Calculated properties

Ca₃HfNb₃N₈ in R3̄m, No. 166 | DFT (r2SCAN) | average Ca Bader charge 1.43 e | average Hf Bader charge 2.31 e | average Nb Bader charge 2.34 e | average N Bader charge -1.71 e
Ca3Al2 in P42/mnm | DFT (r2SCAN) | average Ca Bader charge 1.15 e | average Al Bader charge -1.72 e
YAg3 in I4/mmm | DFT (r2SCAN) | average Y Bader charge 1.72 e | average Ag Bader charge -0.57 e
Tb2FeSi2 in C2/m | DFT (r2SCAN) | average Tb Bader charge 1.41 e | average Fe Bader charge -0.31 e | average Si Bader charge -1.26 e
ZnCr(BO3)2 in R-3 | r2SCAN+U | average Zn Bader charge 1.45 e | average Cr Bader charge 2.15 e | average B Bader charge 2.42 e | average O Bader charge -1.41 e
YSc₃Te₂ in C2/m, No. 12 | r2SCAN+rVV10 | average Y Bader charge 1.57 e | average Te Bader charge -1.51 e
Ca₃TeO₆ (calcium orthotellurate) in R3̄, No. 148 | DFT (r2SCAN) | average Ca Bader charge 1.61 e | average Te Bader charge 3.44 e | average O Bader charge -1.38 e
Cs₂RbPaO₄ in P2/m, No. 10 | DFT (r2SCAN) | average Cs Bader charge 0.81 e | average Rb Bader charge 0.82 e | average Pa Bader charge 2.84 e | average O Bader charge -1.32 e
LaAcN₂ in R3̄m, No. 166 | DFT (r2SCAN) | average La Bader charge 1.83 e | average Ac Bader charge 1.92 e | average N Bader charge -1.87 e
Sc₄CTe₂S in P2/m, No. 10 | DFT (r2SCAN) | average Sc Bader charge 1.63 e | average C Bader charge -2.35 e | average Te Bader charge -1.27 e | average S Bader charge -1.61 e
ZrMn₄Ge₆ in Fmm2, No. 42 | DFT (r2SCAN) | average Zr Bader charge 1.57 e | average Mn Bader charge 0.13 e | average Ge Bader charge -0.35 e
BaEuAg₂S₂F₂ in P4mm, No. 99 | DFT (r2SCAN) | average Ag Bader charge 0.29 e | average Ba Bader charge 1.58 e | average Eu Bader charge 1.66 e | average S Bader charge -1.06 e | average F Bader charge -0.85 e
NaWSbO₆ in Imma, No. 74 | DFT (r2SCAN) | average Na Bader charge 0.92 e | average W Bader charge 3.22 e | average Sb Bader charge 3.15 e | average O Bader charge -1.21 e
Ga(SO4)(OH) in C2/c | DFT (r2SCAN) | average Ga Bader charge 2.14 e | average H Bader charge 0.63 e | average S Bader charge 4.14 e | average O Bader charge -1.38 e
Zr₂Ni₂InBi in I4̄2d, No. 122 | DFT (r2SCAN) | average Zr Bader charge 1.52 e | average Ni Bader charge -1.09 e | average In Bader charge -0.29 e | average Bi Bader charge -0.57 e
Ca₄SnP in P4/mmm, No. 123 | DFT (r2SCAN) | average Ca Bader charge 1.32 e | average Sn Bader charge -2.83 e | average P Bader charge -2.44 e